Simulation summary

rMGGAC run on Pb2Sn2SSe3 (No. 99), Bi(Se) (site 2 of 3), substitution level 1/12 (remark: doubtful) finished: total magnetic moment per cell = 0.407 μB, maximum atom-resolved spin moment = 0.087 μB
r²SCAN run on HfNb2B4 (No. 71), Ga(B) (9-fold site), substitution level 1/20 finished: density of states N(E) averaged over approximately E_F ± 0.4 eV = 0.177 states/eV per atom
GGA-PBEsol run on Ta8CrCo15 (R-3m) finished: a-axis lattice constant = 9.437 angstrom, cell length c = 11.46 angstrom
r²SCAN run on KIO2F2 (No. 29), Ge(I), substitution level 1/4 finished: a-axis lattice constant = 8.612 angstrom, unit cell dimension b = 5.676 angstrom, cell length c = 8.406 angstrom, ⟨d_NN⟩ (dopant site, 4-fold coordination) = 1.738 angstrom, relative change in mean atomic volume = -2.211 %
DFT-LDA run on V4Mo3 (No. 166), Mn(V) (site 1 of 2), substitution level 1/16 (remark: doubtful: it includes the strain energy of another functional's geometry) finished: substitution energy E_sub = -0.1 eV
r2SCAN+SOC run on Sr3BiS4 (No. 139), (100) slab, 15.0-Å-thick slab (remark: doubtful: it includes the strain energy of another functional's geometry) finished: specific surface energy = 0.4 J m⁻²
r²SCAN run on InGa2AlSb4 (No. 121), B(Al), substitution level 1/5 finished: a-axis lattice constant = 6.201 angstrom, cell length c = 12.38 angstrom, ⟨d_NN⟩ (dopant site, 4-fold coordination) = 2.348 angstrom, relative change in mean atomic volume = -2.357 %
rMS-RPBEl run on Ca3TlN (No. 221) finished: density of states N(E) averaged over approximately E_F ± 0.4 eV = 0.654 states/eV per atom
EV93 run on Al2GeS (No. 122) finished: mean clamped-ion dielectric constant = 9.182, zero-frequency electronic refractive index (directional average) = 3.030
MS-B86bl run on Ag3In (C2/m), Cd substituting for In, 1 in 8 (remark: doubtful: it includes the strain energy of another functional's geometry) finished: substitution energy E_sub = 0.0 eV
r2SCAN+D3(BJ) run on HfBiTe (No. 166), free-standing 2D crystal, 1-layer-thick film finished: formation energy = -0.4 eV/atom
DFT-LDA run on ScPt5P (No. 123), Pt(Sc) (q = 0), 28-atom supercell, referenced to the pure elements (remark: doubtful: it includes the strain energy of another functional's geometry) finished: ΔE_f = 5.4 eV
SevenNet-l3i5 (machine-learned potential) run on Li4HF3 (No. 221), Va(F) (q = 0), 32-atom supercell, referenced to the pure elements finished: ΔE_f = 5.9 eV
PET-OMAD-S (machine-learned potential) run on Hf3Ir2Au3 (No. 189), Cd(Au), substitution level 1/9 finished: substitution energy E_sub = 0.5 eV
r2SCAN+D3(BJ) run on TaIr5Al4 (No. 123) finished: density of states N(E) averaged over approximately E_F ± 0.4 eV = 0.187 states/eV per atom
HSE run on MnAu5Cu (No. 123) finished: density of states N(E) averaged over approximately E_F ± 0.4 eV = 0.202 states/eV per atom, maximum atom-resolved spin moment = 4.614 μB
GGA-PBEsol run on La4Y4SnGe3O2 (No. 38) finished: density of states N(E) averaged over approximately E_F ± 0.4 eV = 0.767 states/eV per atom, energy of mixing ΔE_mix (reference states: La2Y2Sn2O and La2Y2Ge2O, both in space group I4/mmm) = 6.973 meV/atom
r²SCAN run on GaMoO4F (No. 129), (100) slab, 16.9-Å-thick slab finished: conduction band minimum below the vacuum level = 4.9 eV
r²SCAN run on Ti12Zn3Sn (No. 229) finished: average volume per atom = 16 Å^3/atom
SevenNet-l3i5 (machine-learned potential) run on Ti2ZnO (No. 63), (001) slab, 10.3-Å-thick slab finished: specific surface energy = 0.8 J m⁻²
HSE run on pyrite-type SiN2, (110) slab, 7.9-Å-thick slab finished: average nearest-neighbor distance ⟨d_NN⟩ = 1.582 angstrom, film thickness t from the outermost nuclear positions = 7.803 angstrom, shortest interatomic contact = 1.436 angstrom
GGA-PBEsol run on Bi2OSF2 (No. 26), (110) slab, 10.3-Å-thick slab finished: conduction band minimum below the vacuum level = 4.2 eV
TASK run on Hf2PdP2 (P63/mmc), (11-20) surface, 7.8 Å film finished: density of states N(E) averaged over approximately E_F ± 0.2 eV = 0.297 states/eV per atom
GGA-PBEsol run on Zr4NiCu (No. 97) finished: density of states N(E) averaged over approximately E_F ± 0.4 eV = 1.147 states/eV per atom